Al2AsSb (space group P3m1) by PET-OMat-S (machine-learned potential) => lowest optical phonon frequency at Γ (imaginary shown as negative) 58.70 cm^-1